DFT results

crystal & symmetry & system & functional & remark & result \\
\hline
V_O in low-density a-InGaZnO4 (4.75 g/cm³) & - & S2 (168-atom structural model) & HSE06 (relaxed in HSE06) & a learned potential made the glass; not checked against measurements; the highest saddle's energy is only estimated & long-range E_m from the lowest-energy site in the +2 charge state 1.82 eV \\
ZrN & Fm-3m & free-standing [110] NW (diameter 0.43 nm), Zr2N2 per period, 4 atoms in total & r²SCAN & magnetic here, unlike the bulk, perhaps spuriously & average relaxation-induced bond strain with respect to the ideal as-cut geometry -11 %; maximum transverse internuclear separation d_max in the wire 2.5 angstrom \\
Mo3 cluster on defective freestanding 1L-MoS2, with 1 of every 16 top-face S atoms missing & - & lowest-energy structure found, unreacted with the surface & GGA-PBEsol & the same calculation in r2SCAN+rVV10 missed its lab check; rests on an intact structure that is metastable against reacting with the surface; the flat form isn't level & energy per atom relative to the bulk metal 2.50 eV; per-atom atomisation energy of the adsorbed cluster into gas-phase atoms, leaving the clean slab 4.62 eV \\
I in place of one Si atom 0.6 Å below the Ni-terminated δ-Ni2Si(100) surface & - & axes b < a < c, I relaxes off the site & BEEF-vdW on rescaled rev-vdW-DF2 geometries & the same calculation in rev-vdW-DF2 missed its lab check on pure metals; reference state: a host atom moved far off its site & E_seg (vs. equivalent site 3.5 Å deep, negative when this site is preferred) -3.88 eV \\
MoOBr3* on Si-terminated t-MoSi2(112) & - & - & optB88-vdW//rev-vdW-DF2 & the same calculation in rev-vdW-DF2 missed its lab check; some starts fell apart, so it may be short-lived & adsorption energy E_ads (negative = bound) -3.63 eV; energy of formation from Mo(s), HBr(g), H2O(g) and H2(g) -4.66 eV \\
N dopant at the O site of amorphous In-Zn-O with cation ratio In:Zn = 1:1 & - & at an O site with original In–O bond lengths of 2.08, 2.12 and 2.15 Å, E_F at the CBM, referenced to ½N2 and ½O2 & r²SCAN & a learned potential made the glass; not checked against measurements, and a related check on crystals missed; one site in one model; may include the glass's own relaxation; includes a lasting rearrangement of the glass; the holes would rather be in the valence band & formation energy in charge state +1 5.60 eV \\
amorphous SiO2 with 4.1 OH per nm² & - & reaction O-[C2H6ClSi]* + Hf(NMe2)4 → O-Hf(NMe2)3* + [C2H6ClSi]NMe2 (Hf(NMe2)4 = tetrakis(dimethylamido)hafnium) at a full inhibitor layer of dichlorodimethylsilane (bound by SiMe2Cl2 + H* → SiC2H6Cl* + HCl; 2.8 per nm²), less one molecule per cell,, 1.45 nm² cell, gas at 10 Pa & transition-state theory on optB88-vdW//r2SCAN+rVV10 & not checked against measurements; from a constrained structure, not a true saddle; one patch of a glass that a learned potential made; the slab has a lower form; the true top may be higher; with estimated vibrations & decadic logarithm of the rate coefficient in s⁻¹ for reaction out of the adsorbed state at 250 °C 0.9 \\
monoclinic ZrO2 & P21/c & Ru on Zr's site & r²SCAN & the spin is unsure & number of unpaired electrons in the +4 charge state 0.0; number of unpaired electrons in the +3 charge state 1; number of unpaired electrons in the +2 charge state 2; number of unpaired electrons in the +1 charge state 3; number of unpaired electrons in the 0 charge state 2; number of unpaired electrons in the -1 charge state 1 \\
transition state for inward diffusion of H at NiSi(010) with mixed Ni/Si termination & - & axes b < a < c, 1.7 H atoms/nm², between its most stable site on the surface and that up to 2.15 Å deep & rev-vdW-DF2 & - & vertical position of H above the clean surface's outermost atoms -0.89 angstrom; nearest-neighbor H–Ni distance 1.55 angstrom; nearest-neighbor H–Si distance 1.77 angstrom; net Bader charge of H -0.32 e \\
N on O's site in amorphous In-Ga-Zn oxide (In:Ga:Zn = 2:1:2) & - & at an O site originally bonded to Ga at 1.94 Å, Zn at 1.98 Å, Zn at 1.99 Å, In at 2.22 Å, Fermi level at the conduction band minimum, against ½N2 and ½O2 & r²SCAN & a learned potential made the glass; not checked against measurements, and a related check on crystals missed; one site in one model; includes a lasting rearrangement of the glass & formation energy in charge state +1 5.24 eV \\
a-HfO2 with an areal fluorine density of 6.7×10¹⁴ cm⁻² & - & ligand transfer F* + HI → I* + HF, which hands I to a top Hf atom (originally bonded to 5 F and 1 O), in-plane supercell area: 1.19 nm2 & r2SCAN+rVV10 & not checked against measurements; one patch of a glass that a learned potential made; the surface is metastable, as it has a lower form & E_ads of the reactant prior to reaction (more negative = stronger binding) -0.61 eV; reaction energy from the separated reactants to the separated products 0.29 eV \\
gaseous GeCl2 & - & name: germanium dichloride & binary-encounter-Bethe (BEB) theory on Hartree-Fock orbitals with an ωB97M-V threshold & not checked against measurements & Maxwell-averaged electron ionisation rate coefficient ⟨σv⟩ at T_e = 2 eV 2.1e-16 m³/s; Maxwell-averaged electron ionisation rate coefficient ⟨σv⟩ at T_e = 3 eV 1.9e-15 m³/s; Maxwell-averaged electron ionisation rate coefficient ⟨σv⟩ at T_e = 5 eV 1.4e-14 m³/s; Maxwell-averaged electron ionisation rate coefficient ⟨σv⟩ at T_e = 10 eV 7.1e-14 m³/s \\
Gd-substituted wurtzite Al0.67Sc0.33N (12.5% cation-site substitution) & - & zero pressure, single Al26Sc16Gd6N48 SQS realization, lowest switching path found with all atoms free to move independently, 48 f.u. & r2SCAN+rVV10 & 4f levels left out & transition-state volume per cation 24.77 Å3; ratio of lattice constants c/a at the transition state 1.446; calculated VBM–CBM gap (at the transition state) 2.57 eV \\
oxygen vacancy (V_O) close to the interface between amorphous Al2O3 and amorphous InGa3Zn2O8 & - & 1.1 Å into the amorphous InGa3Zn2O8 from interface 1, total charge 0, reaction: the O vacancy + H2 → 2 H on its cations & RPBE + transition-state theory with a kT/h prefactor & one path at one site in one model; not checked against measurements & decadic logarithm of the forward rate constant in 1/s, corrected for zero-point energy, at 125 °C 7.3; decadic logarithm of the forward rate constant in 1/s, corrected for zero-point energy, at 400 °C 9.8; base-10 logarithm of the reverse rate constant (s⁻¹) including zero-point energy at 125 °C 2.0; base-10 logarithm of the reverse rate constant (s⁻¹) including zero-point energy at 400 °C 6.7 \\
Be-substituted wurtzite ZnO (8.33% cation-site substitution) & - & (0001) film, -2% biaxial strain, one Zn44Be4O48 SQS, single-domain & GGA-PBEsol & the same calculation in r2SCAN+rVV10 missed its lab check & effective thin-film piezoelectric coefficient d33,f (substrate-clamped, along the surface normal) 3.68 pm/V \\
the aqueous reaction HF + SiH(OH)2(GeH3) → SiF(OH)2(GeH3) + H2 & - & undissociated molecules at 1 mol/L in pure water, no explicit solvent & PBE0-D3(BJ)/SMD//B3LYP-D4 & checked against only a few measurements; the continuum hydrates HF too weakly & free-energy change ΔG from reactants to products at 25 °C -116.8 kJ/mol \\
gas-phase reaction NbF5 + SiH4 → NbHF4 + SiH3F & - & - & transition-state theory on ωB97M-V//PBE0-D3(BJ) & not checked against measurements & log10 of the effective first-order rate constant in s⁻¹ for 100 Pa of coreactant at 200 °C -5.3; log10 of the effective first-order rate constant in s⁻¹ for 100 Pa of coreactant at 300 °C -3.8; log10 of the effective first-order rate constant in s⁻¹ for 100 Pa of coreactant at 400 °C -2.8 \\
gas-phase ion-pair formation e⁻ + YH(vinyl)2 → YH(vinyl)⁺ + C2H3⁻ + e⁻ & - & - & r2SCAN-D4//ωB97X-D3(BJ) & not checked against measurements & E_th (thermochemical, 0 K) 8.54 eV \\
gaseous SeH(SiH3) & - & name: hydrido(silyl)selenium & binary-encounter-Bethe (BEB) theory on Hartree-Fock orbitals with an ωB97M-V threshold & not checked against measurements & total electron-impact ionization cross section Q_ion(70 eV) 8.91 Å²; total electron-impact ionization cross section Q_ion(100 eV) 8.22 Å²; total electron-impact ionization cross section Q_ion(200 eV) 6.02 Å²; total electron-impact ionization cross section Q_ion(500 eV) 3.32 Å²; total electron-impact ionization cross section Q_ion(1000 eV) 1.96 Å² \\
NiAs-type BiNi & P6_3/mmc & single-crystalline, (10-11) top surface, I ∥ [-12-10], specularity parameter p = 0 at all surfaces & r2SCAN + a Boltzmann size-effect model & not checked against measurements; its bulk resistivity comes from a calculation that missed its lab check & 295 K resistivity of a square nanowire, 5 nm × 5 nm cross-section 27.9 μΩ cm; 295 K resistivity of a square nanowire, 10 nm × 10 nm cross-section 18.5 μΩ cm; 295 K resistivity of a square nanowire, 20 nm × 20 nm cross-section 13.8 μΩ cm \\
the (10-11)[1-210] symmetric tilt grain boundary in hcp Os & - & - & RPBE & the same calculation in r2SCAN missed its lab check & grain-boundary energy, γ_GB 0.704 J m⁻² \\
zinc–indium neutral-atom pair in isolation & - & collision: head-on, energy: CM frame, electronic state: lowest found & scalar-relativistic CCSD(T) & not checked against measurements & classical turning point at 1 eV 2.158 angstrom; classical turning point at 3 eV 1.935 angstrom; classical turning point at 10 eV 1.651 angstrom; classical turning point at 30 eV 1.384 angstrom; classical turning point at 100 eV 1.113 angstrom; classical turning point at 300 eV 0.874 angstrom \\
H/Si0.5Ge0.5(100)-(2×1) with two H per dimer, one on each atom & - & surface Ge atom (bonded to H and 2 Ge, and to Br of the adsorbate; level with the adsorbate-free surface's top heavy atom) beside reacted Br2 (split into Br (on Ge) and Br (on Si)), adsorbate coverage of 0.82 per nm² & r2SCAN+rVV10 & one random arrangement of the alloy; other products may be lower & germanium–hydrogen bond length 1.53 angstrom; r(Ge-Ge) 2.42 angstrom; Ge–Br(ads) bond length 2.34 angstrom \\
Er-substituted wurtzite GaN (8.33% cation-site substitution) & - & fully relaxed, single Ga44Er4N48 SQS & r2SCAN+rVV10 & - & cell volume divided by the number of cation sites 23.50 Å3; c-to-a ratio 1.614; mean u parameter 0.3792 \\
S substituting for Si at the coincidence interface of B20 CoSi(001) with Ta-terminated WC-type TaN(0001) & - & solute in place of Si, 1.3 Å away from the interface plane, areal density one solute per 1.54 nm², 8:21 cell matching, rotation angle 0°, TaN in-plane strains of -0.5% and -1.5% & r²SCAN & not checked against measurements; an idealized interface, with no sites tried inside the TaN; the host has moments that may be an artifact; the interface was relaxed in a higher electronic state & energy of the segregated solute minus that of the solute on a substitutional site in bulk CoSi -1.91 eV \\
the gas-phase protolysis In(CH3)3 + HCOOH → In(HCOO)(CH3)2 + CH4 & - & - & transition-state theory with Eckart tunneling on PW6B95-D3(BJ)//ωB97X-D3(BJ) & the same calculation in ωB97M-V missed its lab check on rates; overstated, as the saddle lies below the reactants & log₁₀ of the rate coefficient in cm³ molecule⁻¹ s⁻¹ at 100 °C in the high-pressure limit -12.4; log₁₀ of the rate coefficient in cm³ molecule⁻¹ s⁻¹ at 200 °C in the high-pressure limit -12.9; log₁₀ of the rate coefficient in cm³ molecule⁻¹ s⁻¹ at 300 °C in the high-pressure limit -13.2; log₁₀ of the rate coefficient in cm³ molecule⁻¹ s⁻¹ at 400 °C in the high-pressure limit -13.4 \\
gas-phase EI fragmentation pathway TiBr4 + e⁻ → TiBr3 + Br⁺ + 2e⁻ & - & - & r2SCAN-D4//ωB97X-D3(BJ) & not checked against measurements & E_th (thermochemical, 0 K) 15.33 eV \\
amorphous In-Ga-Zn-O (In:Ga:Zn = 2:1:1) & - & O atom (bonded to 3 In and 1 Ga; 2.90 Å from the defect) at an O vacancy holding one H (charge -1; as H on metal; the missing O was bonded to 3 In and 1 Zn; nearest metals Ga at 1.6 Å, In at 1.7 Å, In at 2.4 Å, Zn at 3.0 Å and In at 3.6 Å) & LAK on r2SCAN geometries & such values missed their lab check; a learned potential made the glass; metals trap two of the electrons, and in HSE06 such forms are almost never as stable as charge +1 & C_Q (e²qQ/h) of ¹⁷O 2.47 MHz \\
reaction Co(EtCp)* + H* → Co* + EtCpH* on Si-terminated CoSi2(111) & - & EtCpH: 1-ethylcyclopentadiene & optB88-vdW//rev-vdW-DF2 & the same calculation in rev-vdW-DF2 missed its lab check; the saddle is only one stage's, and another may be higher; DFT didn't follow the whole path; the saddle is mainly another motion than the bond's breaking & activation barrier with respect to the separately adsorbed reactants 1.75 eV \\
Al(N(CH3)2)Cl/RuAl(100) (Al termination) & - & - & optB88-vdW//rev-vdW-DF2 & the same calculation in rev-vdW-DF2 missed its lab check & ΔE_f (vs. Al(s), CH4(g), NH3(g), HCl(g), H2(g)) -1.24 eV \\
amorphous In-Ga-Zn-O (In:Ga:Zn = 2:2:1) & - & O atom (bonded to 2 In and 2 Zn at 1.96 to 2.20 Å), sample 6, generated by quenching, no defect introduced & LAK on r2SCAN geometries & such values missed their lab check; a learned potential made the glass & C_Q (e²qQ/h) of ¹⁷O 1.89 MHz \\
Pca21 ZrO2(001) capacitor with VO2-terminated SrVO3(001) electrodes under short-circuit boundary conditions & - & 8 cation planes thick, cubic perovskite SrVO3 strained to fit the film, abrupt single-domain model, polarization counted from cubic fluorite, at the interface that the polarization points toward & r2SCAN+rVV10 & not checked against measurements; the electrode is strained by up to 6.3%; an electrode reconstructed & number of contacts from film Zr to electrode V, normalized by interface area 30.0 per nm²; smallest interatomic separation between film-side Zr and electrode-side V 2.99 angstrom; interatomic distance averaged over Zr(film)···V(electrode) contacts 3.29 angstrom; number of contacts from film Zr to electrode Sr, normalized by interface area 7.5 per nm²; min. contact length (film Zr to electrode Sr) 4.13 angstrom; interatomic distance averaged over Zr(film)···Sr(electrode) contacts 4.13 angstrom \\